{"compound": "amorphous indium gallium zinc oxide with an atomic ratio of In:Ga:Zn = 1:3:2", "system": "In atom (with a share of the trapped electrons; neighbours O at 2.07, 2.20, 2.28 and 2.44 Å; nearest metal Ga at 2.57 Å; 2.84 Å from the defect) at interstitial H (charge -1; as a hydroxyl; nearest metals Ga at 2.4 Å, Ga at 2.5 Å, Zn at 2.6 Å, Zn at 2.7 Å and In at 2.8 Å)", "method": "HSE06 ΔSCF on r2SCAN geometries", "remark": "not checked against measurements; a learned potential made the glass; metals trap two of the electrons, and in HSE06 such forms are almost never as stable as charge +1; without the cell's charged background, about 0.2 eV higher per unit of positive charge", "In 3d core-level shift (CLS) from the mean In binding energy in the pristine film [eV]": -0.28}
{"compound": "bare Ir(111) slab", "system": "surface Ir atom (bonded to 9 Ir, and to P of the adsorbate; 0.1 Å above the adsorbate-free surface's top heavy atom) beside reacted PH3 (split into PH2 (on Ir) and H (on Ir)), adsorption density 0.98 nm⁻²", "method": "PBEsol ΔSCF on r2SCAN+rVV10 geometries", "remark": "its lab check passed, but had no case like this; other products may be lower", "Ir 4f7/2 binding energy (referenced to the Fermi level, calibrated to one measured line) [eV]": 60.62, "iridium 4f7/2 core-electron binding energy shift (ΔCEBE) from the same level in the substrate [eV]": -0.19}
{"compound": "CdTe", "space_group": "No. 216", "system": "coherent (111) twin boundary, rotation twin, p = 2×10²⁰ cm⁻³", "method": "r²SCAN", "dilatation normal to the fault plane [angstrom]": 0.013}
{"compound": "LiTaO3", "space_group": "R3c", "system": "LiNbO3-type structure, in shear on (0001) along [1-100], other stresses relaxed", "method": "RPBE", "remark": "the same calculation in r2SCAN missed its lab check", "ideal shear strength τ_max (first peak of true stress vs. strain) [GPa]": 4.19}
{"compound": "reaction RuF2(NH2)⁺(g) → RuF(NH2)⁺(g) + F(g)", "method": "ωB97M-V//ωB97X-D3(BJ)", "remark": "not checked against measurements", "0 K dissociation energy [eV]": 3.73}
{"compound": "electron-induced loss of a singly charged fluorine cation from gas-phase C2F5COF leaving neutral CF2CF2CFO and 2 free electrons", "system": "parent molecule: pentafluoropropionyl fluoride", "method": "r2SCAN-D4//ωB97X-D3(BJ)", "thermochemical threshold at 0 K [eV]": 22.66}
{"compound": "corundum (Al2O3)", "system": "As atom occupying an Al lattice site, charge -3, spin 1/2, about C1 symmetry, nucleus: O with 4 Al at 1.82 to 2.02 Å, 2.82 Å from the atom with the most spin", "method": "HSE06", "remark": "this charge is never the stable one", "smallest-magnitude principal value of the ¹⁷O hyperfine tensor [MHz]": -24.5, "¹⁷O principal hyperfine coupling constant (middle by magnitude) [MHz]": -25.1, "principal component of A(¹⁷O) with the largest absolute value [MHz]": -40.0, "core spin-polarisation contribution to A_iso(¹⁷O) [MHz]": 3.27}
{"compound": "bare Cu(111) versus methylated amorphous SiO2 (a model of SiOCH), with 2.8 Si-CH3 and 1.4 OH per nm²", "system": "initial uptake of AlCl3 after the inhibitor (dimethylamino)trimethylsilane (100 Pa; a full layer wherever it stays), precursor at 10 Pa", "method": "transition-state theory on r2SCAN+rVV10 (no better than guessing on published processes)", "remark": "this method missed its lab check on sticking probabilities; first steps on ideal surfaces, not a film's selectivity; one patch of a glass that a learned potential made; the limits are for a further step that takes 1 s or no time; the slab may have a lower form; this approach missed its lab check on selectivity; uptake on Cu(111) may be too high", "lower bound on the base-10 logarithm of the uptake rate on Cu(111) relative to SiOCH at 150 °C": 0.0, "lower bound on the base-10 logarithm of the uptake rate on Cu(111) relative to SiOCH at 250 °C": 5.4, "lower bound on the base-10 logarithm of the uptake rate on Cu(111) relative to SiOCH at 350 °C": 2.8, "upper limit of log10(R_Cu(111)/R_SiOCH) for uptake at 150 °C": 7.5, "upper limit of log10(R_Cu(111)/R_SiOCH) for uptake at 250 °C": 7.0, "upper limit of log10(R_Cu(111)/R_SiOCH) for uptake at 350 °C": 6.7}